First-principles data

crystal  case  method  remark  defect level (0/-1) measured from the valence band edge of monoclinic HfO2 [eV]  defect level (-1/-2) measured from the valence band edge of monoclinic HfO2 [eV]
Si on Hf's site near the interface of monoclinic HfO2(001) on amorphous SiO2  distance from interface 1 into m-HfO2: 5.8 Å, site bonded to 7 oxygen atoms  TASK  one site in one model; the same calculation in HSE06 missed its lab check  4.80  5.05